r²SCAN run on amorphous Ta75Si25 with one Ta atom replaced by Sb, site-averaged (remark: not checked against measurements; a learned potential made the glass; some hops end in hardly any well; only 2 sites gave a value; sites were chosen for an easy hop of the host's atom) finished: jump barrier into an adjacent tantalum vacancy = 0.59 eV, excess activation energy of vacancy-mediated hopping over Ta's own (hop barrier difference less vacancy binding) = -0.18 eV
PBEsol on r²SCAN geometries run on amorphous TaC with one Ta atom replaced by P, site-averaged (remark: not checked against measurements; a learned potential made the glass; some hops don't start from their lowest state; sites were chosen for an easy hop of the host's atom) finished: jump barrier into an adjacent tantalum vacancy = 0.59 eV